Simulation summary

Sr-doped polar orthorhombic ZrO₂ (Pca2₁) with Sr on 6.25% of cation sites, compensating vacancies on 3.12% of O sites, and the dopants filling adjacent cation planes normal to b in turn, mechanically free Zr₃₀Sr₂O₆₂ cell, single-domain switching by way of Pbcm, oxygen traversing the cation layers by LDA (remark: the same calculation in r2SCAN+rVV10 missed its lab check; real films switch at far lower fields) => Ec (intrinsic, max. path slope, forward) 19.2 MV/cm, intrinsic coercive field from the maximum slope of the switching path, backward 19.2 MV/cm
the gas-phase reaction Al(N(CH3)2)(C2H5)2 → Al(N(CH3)2)(C2H5) + C2H5 by rev-vdW-DF2//PBE0-D3(BJ) (remark: not checked against measurements) => enthalpy change for the reaction at 298 K 298.7 kJ mol⁻¹
gas-phase dissociative ionization e⁻ + i-C3F7OCH3 → CH3OC(CF3)2⁺ + F + 2 e⁻, parent molecule: heptafluoroisopropyl methyl ether by PBE0-D3(BJ)//ωB97X-D3(BJ) => thermochemical onset at 0 K 12.74 eV
β-Si₃N₄(0001) with 6.0 × 10¹⁴ NH₂/cm² and 6.0 × 10¹⁴ NH/cm², etch step (*N)2(*NH)SiCl + HF(g) → (*N)2SiClF···*NH2 (HF adding across the Si-N back bond (to *NH)), 1.50 nm² surface cell by r2SCAN+rVV10 (remark: this method missed its lab check on barriers) => activation energy from the adsorbed state 1.50 eV, transition state energy ETS referenced to the free reactants 0.75 eV, reverse activation barrier 0.57 eV
Al–N bond cleavage in Al(OH)₂(H₂O)-NHAl(OH)₂(H₂O) (a cluster model of AlN) by H₂SO₄ in aqueous solution, reactants plus 3 explicit H2O, preformed etchant complex conc. 1 M, incoming group attaches to the metal first by ωB97M-V/C-PCM//B3LYP-D4 (remark: this method missed its lab check; includes the metal's uptake of water; the metal may hold too few waters; forms with a further bridge, which can be much lower, were left out) => Gibbs free energy of the reactant complex relative to the separated reactants at 25 °C -47.1 kJ mol⁻¹, Gibbs energy of activation for TS1 measured from the separated reactants (Al-O formation and H transfer, 25 °C) -42.2 kJ mol⁻¹, Gibbs free energy change from the separated reactants to the bond-intact intermediate bearing a new non-water ligand on the metal center at 25 °C -119.0 kJ mol⁻¹, relative free energy of TS2 at 25 °C (Al-N cleavage, separated reactants taken as zero) -25.3 kJ mol⁻¹, relative free energy of the product complex (PC) at 25 °C, with the sum of the isolated reactants set to zero -113.3 kJ mol⁻¹
acid hydrolysis of the Si–N bond in the silicon nitride cluster model Si(OH)₃-NHSiH₃ by H₃O⁺ in aqueous solution, explicit solvation by 3 further H2O, 1 mol dm⁻³ etchant, by an associative mechanism by DLPNO-CCSD(T)/CBS//B3LYP-D4 plus ωB97M-V/SMD solvation (remark: this method missed its lab check; in ωB97M-V/SMD it lies below a neighboring minimum, so is no barrier from that side) => relative Gibbs energy of TS2 (hydrogen transfer, 25 °C, separated reactants as zero) 34.7 kJ mol⁻¹
h-BN (P63/mmc), La on B's site, with the pure elements as reservoirs by rev-vdW-DF2 with HSE06 band edges (remark: not converged with the cell's size; not checked against measurements) => formation energy ΔEf with the Fermi level at the center of the bandgap 3.98 eV, q minimizing the formation energy E_f(q) at EF = Eg/2 above the VBM 0.00 e
S-covered Al(110) at a coverage of 8.9 S atoms/nm², starting from the clean surface, reaction S(g) → S(surface), 0.90 nm² surface cell by rev-vdW-DF2//r2SCAN+rVV10 (remark: r2SCAN+rVV10 missed its lab check; a rebuilt layer, which a real surface needn't reach) => mean energy change of the reaction on going from zero to this coverage -5.05 eV
LuAgPb (P-62m), r2SCAN structure by LAK + Boltzmann transport with a constant mean free path (remark: the same calculation in r2SCAN missed its lab check; so anisotropic that a polycrystal's value can lie far from the mean) => ordinary RH (B ∥ a, B → 0, 295 K) -34.3 ×10⁻¹⁰ m³/C, weak-field ordinary Hall constant at 295 K for a c-axis field (positive if hole-like) 84.9 ×10⁻¹⁰ m³/C, directionally averaged low-field Hall coefficient R0 at T = 295 K 5.41 ×10⁻¹⁰ m³/C
gaseous SiH2(NMe3)⁻, doublet, in loosely held pieces, anion of: dihydrido(trimethylamine)silicon by ωB97X-D3(BJ) (remark: the ion is at best metastable) => ZPE 3.628 eV
gas-phase reaction WCl5(NMe2) → WCl5 + NMe2 by CCSD(T)//PBE0-D3(BJ) (remark: not checked against measurements; spin-orbit coupling is treated only roughly) => bond-breaking enthalpy at 298 K 220.0 kJ mol⁻¹
CHCHC(O)CHCC adsorbed on Rh(211) by rev-vdW-DF2 (remark: this method missed its lab check) => energy of formation from CH₄(g), H₂O(g) and H₂(g) 6.45 eV
clean Si(001)-2x1 with its in-plane lattice constant changed by +3.0%, reaction SiHCl3(g) → SiHCl2* + Cl* (dissociative adsorption; the two halves go to the two atoms of one dimer) at whichever two nearby dimer atoms give the lowest path (bare Si and bare Si), 2.51 nm² surface cell by HSE06-D3(BJ)//r2SCAN+rVV10 (remark: not checked against measurements) => reactant adsorption energy (negative if bound) -0.52 eV, product energy referenced to the separated reactants -2.67 eV
(101) surface of α-cristobalite SiO₂ with a single-silanol density of 4.9 nm⁻², Mo atom (in Cl3H2MoO2; bonded to 2 O and 3 Cl, and to O of the surface) of the adsorbed product of the step O-MoOCl3* + H2O → O-MoCl3(OH)2* (earlier: MoOCl4 binds at O-H and loses Cl as HCl), θ = 0.61 nm⁻² by r2SCAN ΔSCF on r2SCAN+rVV10 geometries (remark: its lab check passed, but had no case like this; its calibration, in a metal, may not carry over; the product may have lower forms; less sure, as electrons probably drifted into a level that the hole pulls down; functionals disagree widely; less sure for a transition metal in a compound) => Mo 3d5/2 core ionization energy (relative to the vacuum level of the surface with no adsorbate, calibrated using one experimental peak) 239.58 eV
OH⁻-mediated Si–Ge bond scission in the SiGe model cluster SiH₂(GeH₃)-GeH₃ in water, extra explicit waters: 3, etchant: 1 M, mechanism: direct (no adduct), path: alternative to the lowest found by DLPNO-CCSD(T)/CBS//B3LYP-D4 plus ωB97M-V/SMD solvation (remark: this method missed its lab check; ωB97M-V's barriers for Ge and SiGe are far above those from measured etch rates) => ΔG‡ at 25 °C (maximum rise in G from the reactants or any prior minimum) 68.5 kJ mol⁻¹
gaseous CdI2, name: cadmium diiodide by ωB97M-V without VV10//ωB97X-D3(BJ) (remark: not checked against measurements) => static electronic polarizability (αxx + αyy + αzz)/3 15.7 Å3
(Mg, Si)-codoped w-AlN with Mg on 8.33% and Si on 8.33% of cation sites, (0001) growth plane, -1% biaxial strain, disorder represented by a single quasi-random Al₄₀Mg₄Si₄N₄₈ supercell by GGA-PBEsol (remark: not checked against measurements) => piezoelectrically stiffened longitudinal sound velocity along the c axis 10.82 km/s
a-InGaZnO (In:Ga:Zn = 3:1:1), Zn atom (bonded to 4 O at 1.95 to 2.02 Å), no defects, quench #1 by HSE06 on r2SCAN geometries (remark: such values missed their lab check; a learned potential made the glass) => C_Q(⁶⁷Zn) -15.1 MHz
cubic Cu (Fm3̄m, #225), Al_Cu-C_i pair, cell with 108 lattice sites, defect–defect distance 1.98 Å, 4 bridging host atoms, C 5-fold coordinated to Cu by r²SCAN => V_rel(pair) − ΣV_rel(isolated defects) 0.0 Å3, greatest distance moved by a host atom 0.14 Å, partial charge on aluminum from Bader analysis 1.92 e, closest Al-Cu contact 2.46 Å, displacement of Al from the ideal lattice site 0.16 Å, partial charge on carbon from Bader analysis -1.37 e
the gas-phase dissociative ionization e⁻ + SbOBr3 → SbOBr2⁺ (rearranged) + Br + 2 e⁻ by CCSD(T)//ωB97X-D3(BJ) (remark: not checked against measurements) => thermochemical onset at 0 K 11.02 eV
interstitial H in amorphous Ga-Zn oxide (Ga:Zn = 1:5), 150-atom sample no. 3 by r2SCAN + transition-state theory (remark: a learned potential made the glass; not checked against measurements) => ratio of proton to deuteron diffusivity at 100 °C 1.7, ratio of proton to deuteron diffusivity at 200 °C 1.7, ratio of proton to deuteron diffusivity at 300 °C 1.7, ratio of proton to deuteron diffusivity at 400 °C 1.6
tetragonal Hf₂Ge (I4/mcm, #140), crystal structure from r2SCAN by LAK => vF (Fermi-surface average) 5.95 ×10⁵ m/s
rock-salt MgO, (111) film at +2% biaxial strain, space group R-3m, pseudocubic axes a ≤ b ≤ c, single domain at 0 K and fixed strain by GGA-PBEsol (remark: not checked against measurements; r2SCAN+rVV10 misses the rise in permittivity seen in real (Be,Mg)O films) => secant permittivity along the film normal between ±1 MV/cm 11.2, through-thickness polarization induced by a 1 MV/cm field 0.90 μC cm⁻², volumetric energy storage density (ESD) at 1 MV/cm applied across the film thickness 0.45 J/cm³
gaseous SnCl4(NH3)⁺, doublet, cation of: amminetetrachlorotin by ωB97X-D3(BJ) => ZPE 1.205 eV